Computed values

diamond-cubic Ge (space group Fd-3m), interstitial C, at the measured lattice, charge +1, spin 1/2, about C2v symmetry, nucleus: Ge with 1 C at 1.86 Å and 2 Ge at 2.39 Å, 1.86 Å from the atom with the most spin
functional: HSE
remark: the isotropic part lacks core polarization
⁷³Ge A-tensor principal component with the smallest absolute value: 14.9 MHz
⁷³Ge principal hyperfine coupling constant of intermediate magnitude: 15.0 MHz
largest-magnitude principal value of the ⁷³Ge hyperfine tensor: 16.1 MHz